Simulation summary

compound & case & theory & result \\
\hline
gaseous HNEtMe & name: ethylmethylamine & ωB97X-D3(BJ) & minimum Hirshfeld charge on a single CH$_3$ group 0.01 e; most positive CH$_3$ group charge (Hirshfeld) 0.05 e; CH$_2$ group charge (Hirshfeld) 0.04 e; NH group charge (Hirshfeld) -0.10 e \\
gaseous AcOMe & name: methyl acetate & ωB97X-D3(BJ) & minimum Hirshfeld charge on a single CH$_3$ group 0.08 e; most positive CH$_3$ group charge (Hirshfeld) 0.14 e; min. signed Hirshfeld charge on one O atom -0.28 e; most positive stockholder (Hirshfeld) charge of any O atom -0.14 e; charge from Hirshfeld population analysis on the C atom with no H attached 0.19 e \\